Simulation summary

| compound | space group | system | theory | remark | adsorption energy E_ads of F at the r2SCAN level [eV] |
|---|---|---|---|---|---|
| Mg2AgAl | Cmcm | (100) surface, slab: large | r2SCAN meta-GGA | - | -2.369 |
| B2 NiAl | Pm3̄m | (211) slab, slab: large | r2SCAN meta-GGA | - | -1.558 |
| Nb10Ge7 | P-31m | - | r2SCAN meta-GGA | −2.50 eV on another face | -2.037 |
| W₃GaAl₃Ge₂ | C2 | - | r2SCAN meta-GGA | - | -1.589 |
| Fe₂Ni₅ | C2/c | (201) slab | r2SCAN meta-GGA | - | -1.07 |
| Nb₃Ga₂ | P4/mbm | - | r2SCAN meta-GGA | - | -2.676 |
| Cu₇Ge | Fm3̄m | (111) slab | r2SCAN meta-GGA | - | -0.401 |
| rock-salt ZrC | Fm3̄m | (100) slab | r2SCAN meta-GGA | - | -0.818 |
| Hf₃Ti₂Ge₃ | P6₃/mcm | (0001) slab | r2SCAN meta-GGA | - | -3.034 |
| Ti₄NbGe₃ | I4/mcm | - | r2SCAN meta-GGA | −2.75 eV on another face | -2.346 |
| HfFeSi | Pnma | (210) slab, slab: large | r2SCAN meta-GGA | - | -1.79 |
| Zr5AgPb3 | P63/mcm | (10-10) surface | r2SCAN meta-GGA | - | -2.701 |
| Hf₂TiN | P6₃/mmc | (101̄0) slab, slab: large | r2SCAN meta-GGA | - | -3.056 |
| Zr₅Ge₄ | P4₁2₁2 | (110) slab | r2SCAN meta-GGA | - | -2.865 |
| Hf₂ZrGe₂ | P4/mbm | (211) slab | r2SCAN meta-GGA | - | -2.898 |
| Zr₄SiC₃ | P6₃/mmc | (101̄0) slab | r2SCAN meta-GGA | - | -2.617 |